{"compound": "MoSbO5", "space_group": "P-1", "method": "r2SCAN+rVV10", "site magnetic moment (max.) [Bohr magnetons]": 0.33, "saturation magnetic polarisation Js [T]": 0.00, "energy of the lowest non-ferromagnetic order relative to the ferromagnetic state [meV per magnetic atom]": -3}
{"compound": "sinhalite (AlMgBO4)", "method": "r2SCAN", "total magnetic moment per atom [μB per atom]": 0.00}
{"compound": "Li2Mn(CO3)2(O2)", "space_group": "P-1", "method": "r2SCAN+U", "average volume per atom [Å^3/atom]": 10.0}
{"compound": "tetragonal PbCdPt4Th4", "space_group": "No. 83", "method": "r2SCAN", "total magnetic moment per atom [μB per atom]": 0.00}